First-principles data

Q: What does r²SCAN give for the (100) TaRuCu2 surface [I4/mmm, #139] (7.3 Å film)?
A: The work function is 4.60 eV.

Q: What does r²SCAN+D3(BJ)-ATM give for the (010) NbW2Mo3 surface [Cmmm, #65] (9.5 Å film)?
A: The work function is 3.89 eV.

Task: estimate the OFR2 result for the (10-10) Y3Pt2AuZn3 surface [P-62m, #189] (18.9 Å film).
Answer: work function 3.27 eV

Q: What does r²SCAN give for a thin (111)-oriented layer of tantalum dihydride (TaH2) (about 10 Å thick, with Cl for the outermost H)?
A: The work function is 3.62 eV.

Task: estimate the PBEsol result for the (110) surface of YSc2Ir3 [P4/mmm] (9.1 Å film).
Answer: work function 4.00 eV

Task: estimate the r²SCAN+SOC result for the (100) V5Mo2 surface [C2/m, #12] (13.4 Å film).
Answer: work function 3.85 eV

Task: estimate the HSE06 result for the (001) MoAl2 surface [Cmcm, #63] (11.0 Å film).
Answer: work function 4.13 eV

Q: What does r²SCAN give for the (001) BaAgCrTe3 surface [P21/m, #11] (9.5 Å film)?
A: The work function is 5.17 eV.

Q: What does MS-PBEl give for a (100)-oriented surface of ditantalum silicide (Ta2Si) [Pnma, #62] (10.1 Å film)?
A: The work function is 3.61 eV.

Q: What does HSE06 give for the (100) Ag3Zn4Al4 surface [P-1, #2] (4.7 Å film)?
A: The work function is 4.25 eV.

Task: estimate the PBEsol result for the (110) surface of CaAuInGa [Cmc21] (8.3 Å film).
Answer: work function 3.08 eV

Q: What does PBEsol give for the (110) MgScNiCu surface [F-43m, #216] (6.6 Å film)?
A: The work function is 3.78 eV.

Task: estimate the r²SCAN result for the (010) Ba4TeI4 surface [C2/m, #12] (7.3 Å film).
Answer: work function 2.02 eV

Task: estimate the MS1 result for the (10-10) CaPtAl surface [P-62m, #189] (11.8 Å film).
Answer: work function 2.56 eV

Q: What does r²SCAN give for the (110) MgLaYAl surface [F-43m, #216] (7.9 Å film)?
A: The work function is 3.54 eV.

Task: estimate the r²SCAN+D3(BJ)+SOC result for the (11-20) Zr3NbGa2C2 surface [P3m1, #156] (8.1 Å film).
Answer: work function 2.99 eV

Q: What does SG4 give for a sheet of Mo2SeTe3 [Pm] (2 layers) (remark: doubtful)?
A: The work function is 4.32 eV.

Q: What does r²SCAN give for the (110) Pd2Au8Ag surface [C2/m, #12] (7.8 Å film)?
A: The work function is 5.02 eV.

Q: What does BEEF-vdW give for the (110) surface of Au2AgZn [P4/mmm] (8.3 Å film)?
A: The work function is 4.72 eV.

Q: What does r²SCAN+SOC give for the (001) La2AsSe surface [I41/amd, #141] (12.1 Å film) (remark: doubtful)?
A: The work function is 2.59 eV.

Q: What does HSEsol give for the (100) surface of Hf5CN4 [C2/m] (4.6 Å film)?
A: The work function is 4.41 eV.

Task: estimate the r²SCAN+rVV10 result for the (110) Ti4MoCo3 surface [P4/mmm, #123] (10.7 Å film).
Answer: work function 4.34 eV

Q: What does PBEsol give for the (110) ZrRuCoGa surface [F-43m, #216] (10.8 Å film)?
A: The work function is 4.25 eV.

Q: What does PBEsol+U give for a thin (001)-oriented layer of Ni4ZnO5 (about 7 Å thick ({110} on the underlying cubic axes), with Co for the outermost Ni) (remark: doubtful)?
A: The work function is 4.37 eV.